- Ag4AlIn3Te8 (space group #5): DFT (PBE) energy of mixing from AgInTe2 and AgAlTe2 in the I-42d structure 2.576 meV/atom